First-principles data

We ran PBE+D3(BJ) on rocksalt KBr and found that its shear modulus (Hill average) is 8.39 GPa, its Young's modulus (Hill average) is 21.45 GPa, its elastic constant C11 is 40.18 GPa, its elastic constant C12 is 4.08 GPa and its elastic constant C44 is 4.74 GPa. Experiment gives KBr (Fm-3m) a shear modulus of 7.9 GPa, a Young's modulus of 26.9 GPa (cubic, single crystal), a C11 of 34.2 GPa (NaCl structure, 298 K, adiabatic), a C12 of 5.6 GPa (single crystal, extrapolated to 0 K) and a C44 of 5.1 GPa (cubic, single crystal, 298 K).
We ran PET-MAD-S 1.6 (machine-learned potential) on GaAl2NAs2 in P3m1 and found that its shear modulus (Hill average) is 41.51 GPa, its Young's modulus (Hill average) is 107.9 GPa, its elastic constant C11 is 135.9 GPa, its elastic constant C12 is 68.19 GPa, its elastic constant C13 is 50.18 GPa and its elastic constant C33 is 207.8 GPa.
We ran PET-MAD-S 1.6 (machine-learned potential) on tetragonal Al2NP in P-4m2, No. 115 (using the Ga2NP cell parameters) and found that its shear modulus (Hill average) is 69.30 GPa, its Young's modulus (Hill average) is 172.7 GPa, its elastic constant C11 is 215.2 GPa, its elastic constant C12 is 45.26 GPa, its elastic constant C13 is 87.66 GPa and its elastic constant C33 is 149.9 GPa.
When monoclinic Pb2ZrSnO6 in Cm, No. 8 is calculated with SevenNet-l3i5 (machine-learned potential), the shear modulus (Hill average) is 55.29 GPa, the Young's modulus (Hill average) is 142.1 GPa, the Poisson's ratio (Hill average) is 0.285, the longitudinal speed of sound in a polycrystal is 4.779 km/s, the transverse speed of sound in a polycrystal is 2.622 km/s and the elastic Debye temperature is 353.9 K.
When 8H-SiC in P6_3mc, No. 186 (P63mc before relaxation) is calculated with r2SCAN, the shear modulus (Hill average) is 204.4 GPa, the Young's modulus (Hill average) is 471.8 GPa, the elastic constant C11 is 523.8 GPa, the elastic constant C12 is 109.6 GPa and the elastic constant C13 is 50.26 GPa. Experimentally, SiC (alpha, P63mc) has a shear modulus of 192 GPa (293 K). Experimentally, SiC (α, P63mc) has a Young's modulus of 420 GPa (ceramic, pressureless sintered, about 96-99% dense, with sintering additives).
When trigonal InGaAlAs3 in P3m1, No. 156 is calculated with optB88-vdW, the shear modulus (Hill average) is 32.62 GPa, the Young's modulus (Hill average) is 82.08 GPa, the elastic constant C11 is 103.6 GPa, the elastic constant C12 is 35.56 GPa, the elastic constant C13 is 27.80 GPa and the elastic constant C33 is 119.9 GPa.
We ran SevenNet-0 (machine-learned potential) on Hf2Zr2NbN5 in R3m and found that its shear modulus (Hill average) is 89.87 GPa, its Young's modulus (Hill average) is 243.4 GPa, its elastic constant C11 is 394.8 GPa, its elastic constant C12 is 214.2 GPa, its elastic constant C13 is 234.8 GPa and its elastic constant C33 is 352.5 GPa.
We ran rigid-ion Morse (force field) on orthorhombic TiGeO4 in Cmmm, No. 65 (under an applied pressure of 5 GPa) and found that its shear modulus (Hill average) is 155.0 GPa and its Young's modulus (Hill average) is 391.8 GPa.
We ran MACE-MPA-0 (machine-learned potential) on vacancy-ordered double perovskite Cs2SnCl6 and found that its shear modulus (Hill average) is 6.01 GPa, its Young's modulus (Hill average) is 14.78 GPa, its elastic constant C11 is 18.47 GPa, its elastic constant C12 is 4.40 GPa, its elastic constant C44 is 5.41 GPa and its Poisson's ratio (Hill average) is 0.229.
When trigonal ZrMoN2 in P-3m1, No. 164 is calculated with SevenNet-l3i5 (machine-learned potential), the shear modulus (Hill average) is 87.49 GPa, the Young's modulus (Hill average) is 241.4 GPa, the elastic constant C11 is 411.3 GPa, the elastic constant C12 is 239.7 GPa, the elastic constant C13 is 320.6 GPa and the elastic constant C33 is 496.6 GPa.
When orthorhombic ScNbO4 in Cmmm, No. 65 is calculated with SevenNet-0 (machine-learned potential), the shear modulus (Hill average) is 75.75 GPa, the Young's modulus (Hill average) is 198.9 GPa, the Poisson's ratio (Hill average) is 0.313, the longitudinal speed of sound in a polycrystal is 7.845 km/s, the transverse speed of sound in a polycrystal is 4.090 km/s and the elastic Debye temperature is 589.6 K.
We ran PET-MAD-S 1.6 (machine-learned potential) on tetragonal WCrO6 in P4/mmm, No. 123 and found that its shear modulus (Hill average) is 124.1 GPa, its Young's modulus (Hill average) is 314.0 GPa, its elastic constant C11 is 562.1 GPa, its elastic constant C12 is 60.20 GPa, its elastic constant C13 is 53.48 GPa and its elastic constant C33 is 544.0 GPa.
When cubic Pb2SSe in Fd-3m, No. 227 is calculated with MACE-MPA-0 (machine-learned potential), the shear modulus (Hill average) is 22.65 GPa, the Young's modulus (Hill average) is 58.44 GPa, the highest zone-centre vibration of the computed cell is 180.5 cm⁻¹ and the energy relative to the R-3m order is -0.050 meV/atom.
We ran rVV10 on monoclinic ZnWO4 in C2/c, No. 15 and found that its shear modulus (Hill average) is 37.92 GPa, its Young's modulus (Hill average) is 94.91 GPa, its energy relative to the P2/c structure is 56.73 meV/atom and its Poisson's ratio (Hill average) is 0.252.
When Mg2Pb in Fm-3m is calculated with MACE-MPA-0 (machine-learned potential), the shear modulus (Hill average) is 14.02 GPa, the Young's modulus (Hill average) is 36.80 GPa, the elastic constant C11 is 47.61 GPa, the elastic constant C12 is 25.11 GPa, the elastic constant C44 is 16.25 GPa and the Poisson's ratio (Hill average) is 0.312. Experiment gives it a shear modulus of 28.4 GPa (Voigt average from measured stiffnesses), a Young's modulus of 68.2 GPa, a C11 of 71.7 GPa, a C12 of 22.1 GPa, a C44 of 30.9 GPa and a Poisson's ratio of 0.21.
We ran PET-OMat-S (machine-learned potential) on rhombohedral Li2ScTaRh4 in R-3m, No. 166 and found that its shear modulus (Hill average) is 52.02 GPa, its Young's modulus (Hill average) is 139.0 GPa, its elastic constant C11 is 216.4 GPa, its elastic constant C12 is 108.7 GPa, its elastic constant C13 is 99.29 GPa and its elastic constant C33 is 220.8 GPa.